{"compound": "CdZnGa3As3S2", "space_group": "Pmn21", "method": "HSE06 with spin-orbit coupling, on the junction's k-mesh", "calculated band gap of the junction material with spin-orbit coupling [eV]": 1.27}
{"compound": "CdGaAsS", "space_group": "R3m", "system": "donors: 5, acceptors: 5, bias: 0.3", "method": "HSE06 with spin-orbit coupling, on the junction's k-mesh", "calculated band gap of the junction material with spin-orbit coupling [eV]": 1.26}
{"compound": "MgIn2SnN4", "space_group": "Pmn21", "system": "donors: 5, acceptors: 5, bias: 0.3", "method": "HSE06 with spin-orbit coupling, on the junction's k-mesh", "calculated band gap of the junction material with spin-orbit coupling [eV]": 1.51}
{"compound": "MgInAsSe", "space_group": "P3m1", "system": "donors: 5, acceptors: 5, bias: 0.3", "method": "HSE06 with spin-orbit coupling, on the junction's k-mesh", "calculated band gap of the junction material with spin-orbit coupling [eV]": 1.21}